Simulation summary

1. SrIn2Sn in P21/m: r²SCAN volume 31.2 Å³/atom
2. Ga3PSe3 in #31: r²SCAN volume 23.7 Å³/atom
3. Fe3SnGe2 in #191: r²SCAN volume 15.7 Å³/atom
4. RbMgNpBr6 in #163: r2SCAN+rVV10 volume 36.4 Å³/atom
5. C16H12N4O2S in #2: r2SCAN+rVV10 volume 10.0 Å³/atom
6. La2RuAuIn in #11: r²SCAN volume 25.7 Å³/atom
7. ScZr2Ni2 in #127: r²SCAN volume 17.7 Å³/atom
8. CaAcPS in #160: r2SCAN+rVV10 volume 27.4 Å³/atom
9. Pd4Cu5Sb in #2: r²SCAN volume 13.9 Å³/atom
10. K2TlRhF6 in #225: r²SCAN volume 18.4 Å³/atom
11. TlIrO3 in #148: r2SCAN+rVV10 volume 15.4 Å³/atom
12. Y11Ni4In9 in #65: r²SCAN volume 23.6 Å³/atom